Computed values

When K3ReH6 in Fm-3m is calculated with r²SCAN, the calculated least direct gap is 0.52 eV. When Cs3SbS2F4 in Pc is calculated with HSE, the calculated least direct gap is 2.58 eV. When CsLiIn2Br6 in F-43m is calculated with r²SCAN, the calculated least direct gap is 2.24 eV. When KLaP2S6 in P2_1 is calculated with HSE, the calculated least direct gap is 3.74 eV. We ran r2SCANh on Ra2AcTaO6 in I4/m and found that its calculated least direct gap is 4.99 eV, its density is 9.20 g/cm³ and its energy above competing phases is -16 meV/atom. We ran r2SCAN+rVV10 on Ca4SiSBr2 in Cccm and found that its calculated least direct gap is 0.41 eV. We ran HSE on KInSn2 in P212121 and found that its calculated least direct gap is 0.83 eV. We ran HSEsol on Cu2ZnB2S5 in P1 and found that its calculated least direct gap is 3.04 eV and its density is 4.20 g/cm³. We ran HSE on RbAuO2 in Cmcm and found that its calculated least direct gap is 3.86 eV, its density is 5.90 g/cm³ and its energy above competing phases is -113 meV/atom. Measurements on it find a density of 6.2 g/cm³ (KCuO2 type, X-ray diffraction). We ran r2SCANh on tetragonal BTO in P4mm and found that its calculated least direct gap is 3.55 eV, its density is 6.01 g/cm³ and its energy above competing phases is -38 meV/atom. Experiment gives it a smallest direct gap of 3.13 eV (tetragonal, single crystal, 298 K, from k^2 extrapolation, optical absorption edge) and a density of 6.017 g/cm³ (theoretical (fully dense) density). We ran HSE on NaAgS in C2/m and found that its calculated least direct gap is 3.00 eV. When KAg3HfS4 in P-43m is calculated with HSE, the calculated least direct gap is 3.13 eV.